Calculated properties

We ran LDA on ZrTiI4 in Cm (remark: doubtful: the gap is so narrow that the bands may be crossed or inverted) and found that its calculated band gap is 0.1 eV.